the barium lead zinc oxide BaPb2Zn3O6 [C2] was studied in DFT-PBE, where its mean distance from Ba to its 4 nearest neighbours equals 2.773 Å and its mean distance from Pb to its 4 nearest neighbours equals 2.483 Å. BiGa5Sb4 [R3m] was studied in DFT-PBE, where its formation energy equals -0.1 eV/atom. W2Co2BAs [Pmn21] was studied in DFT (LDA) (remark: doubtful: it includes the strain energy of another functional's geometry), where its formation energy equals -0.3 eV/atom. Cd2MgS2Te [Cc] was studied in PBE+D3(BJ) (remark: doubtful), where its hole mass (harmonic mean over directions) equals 0.748 m_e. Within DFT (r2SCAN), SrEuSi4 [I-4m2] (remark: doubtful: it includes the strain energy of another functional's geometry) is found to have a formation energy of -0.5 eV/atom. Within DFT-PBEsol, the iridium platinum silicide IrPtSi2 [Pmc2_1] is found to have a lattice constant a of 3.544 Å, a lattice constant b of 6.020 Å, a lattice constant c of 5.437 Å, a density of 12.70 g/cm³, a mean distance to the nearest neighbour of 2.408 Å and a shortest distance between two atoms of 2.398 Å. Ga2Al3As5 [Imm2] was studied in DFT-PBE, where its theoretical band gap equals 1.1 eV. Within DFT-PBEsol, a (111) film of Fe3Ge (about 8 Å thick) is found to have a density of states within about 0.2 eV of the Fermi level of 0.688 states/eV per atom, a spin polarisation near the Fermi level of -48.89 % and a largest spin moment on one atom of 2.262 μB. The neutral Si vacancy (site 2 of 2) in Ge2Si [P3m1] (24-atom cell) was studied in DFT-PBE, where its theoretical gap between filled and empty levels equals 0.000 eV. The (11-20) face of aluminium monoxycarbide [P-6m2] (8.6 Å film) was studied in optB88-vdW (remark: doubtful: it includes the strain energy of another functional's geometry), where its surface energy equals 1.4 J/m2. Al5As4P [I-4] was studied in DFT (LDA), where its hole mass (harmonic mean over directions) equals 0.252 m_e. The (11-20) face of gold gallium telluride AuGaTe2 [P3m1] (8.8 Å film) was studied in DFT-PBEsol, where its electron affinity equals 4.1 eV.